Calculated properties

Pt5Cu2Ga in Pbam, (100) surface, 5.4 Å film / HISS / work function: 5.27 eV
Li₂CdSiTe₂Se₂ in C2 / LDA / effective mass of electrons: 0.16 mₑ
Ta₂W₃Mo₂ in C2/m, neutral Mo-on-W antisite (MoW) (8-fold site), 28-atom host supercell / OFR2 / density of states within about 0.4 eV of the Fermi energy: 0.551 states/eV per atom
SrCaAuN in P2₁/m, Pb incorporated on the Ca sublattice (PbCa), substitution level 1/8 / HSE06 (remark: doubtful: the moment doesn't fit the electron count, so bands are partly filled on this k-mesh) / calculated E_gap (HOMO-LUMO): 0.000 eV / total spin magnetic moment of the cell: 0.502 Bohr magnetons / maximum local spin moment: 0.208 Bohr magnetons